DFT results

## gas-phase reaction Zr(NMe2)(OMe)3 → Zr(OMe)3 + NMe2
a collision-limit estimate on r²SCAN-D4//PBE0-D3(BJ) results
remark: not checked against measurements
upper bound on log10(k∞/s⁻¹) at 200 °C: -16.5
upper bound on log10(k∞/s⁻¹) at 300 °C: -10.2
upper bound on log10(k∞/s⁻¹) at 400 °C: -5.7

## the gas-phase reaction GaH2(NHMe) → GaH2 + NHMe
a collision-limit estimate on CCSD(T)//PBE0-D3(BJ) results
remark: not checked against measurements
upper bound on log10(k∞/s⁻¹) at 200 °C: -22.3
upper bound on log10(k∞/s⁻¹) at 300 °C: -15.2
upper bound on log10(k∞/s⁻¹) at 400 °C: -10.3